According to r²SCAN+D3(BJ), Hf3S2SeTe3 (space group R3) (-3% biaxial strain in the (0001) plane) has a DOS within ~0.2 eV of EF of 0.224 states/eV per atom, an elastic strain energy of 18.11 meV atom⁻¹ and a mean biaxial stress (tension positive) of -3.760 GPa.

According to OFR2, RhNiSi4 (space group R-3m) has a DOS within ~0.2 eV of EF of 0.181 states/eV per atom.